[RPBE//r2SCAN+rVV10] Cu(110) slab, initially bare, with F surface coverage of 8.4 atoms per square nanometre, removal of one surface atom as Cu(g), A = 0.72 nm² per surface cell (remark: not checked against measurements; an upper bound): minimum removal energy over the sites sampled, any ligands coming from the surface = 3.18 eV
[r2SCAN+rVV10] (2×1)-reconstructed Si(100) with one Cl on every dimer atom after Cl→F exchange of 6.8 per nm², removal of one surface atom as SiF2(g), A = 1.18 nm² per surface cell (remark: not checked against measurements; an upper bound): minimum removal energy over the sites sampled, any ligands coming from the surface = 4.92 eV
[r2SCAN+rVV10] rearranged bare (0001) surface of β-Si3N4 after fluorine replaces 5.3 nitrogen atoms per square nanometer in a ratio of 3 F to one N, removal of one surface atom as SiF4(g), A = 1.50 nm² per surface cell (remark: not checked against measurements; a rebuilt layer, which a real surface needn't reach; an upper bound): minimum removal energy over the sites sampled, any ligands coming from the surface = 1.75 eV
[rev-vdW-DF2//r2SCAN+rVV10] initially bare Al(111), after adsorbing 21.8 F per nm², removal of one surface atom as Al(g), 0.83 nm² cell (remark: not checked against measurements; a rebuilt layer, which a real surface needn't reach; an upper bound): minimum removal energy over the sites sampled, any ligands coming from the surface = 4.35 eV
[rev-vdW-DF2//r2SCAN+rVV10] Si0.5Ge0.5(100)-(2×1), with one Cl on each dimer atom, after adsorbing 1.6 O per nm², removal of one surface atom as GeO(g), 1.23 nm² cell (remark: not checked against measurements; a rebuilt layer, which a real surface needn't reach; an upper bound; one random arrangement of the alloy): minimum removal energy over the sites sampled, any ligands coming from the surface = 3.52 eV
[r2SCAN+rVV10] 4H-SiC(0001), with one H on each top Si atom, after adsorbing 2.0 O per nm², removal of one surface atom as CO2(g), A = 0.98 nm² per surface cell (remark: not checked against measurements; a rebuilt layer, which a real surface needn't reach; an upper bound; on the hexagonally stacked one of this polytype's two terraces): minimum removal energy over the sites sampled, any ligands coming from the surface = 7.54 eV
[RPBE//r2SCAN+rVV10] initially bare RuAl(110), after adsorbing 12.0 Br per nm², removal of one surface atom as RuBr(g), 1.00 nm² cell (remark: not checked against measurements; a rebuilt layer, which a real surface needn't reach; an upper bound; r2SCAN+rVV10's magnetism here may be an artefact): minimum removal energy over the sites sampled, any ligands coming from the surface = 5.08 eV
[RPBE//r2SCAN+rVV10] W(110) slab, initially bare, with O surface coverage of 7.1 atoms per square nanometre, removal of one surface atom as WO2(g), A = 0.85 nm² per surface cell (remark: not checked against measurements; an upper bound): minimum removal energy over the sites sampled, any ligands coming from the surface = 8.50 eV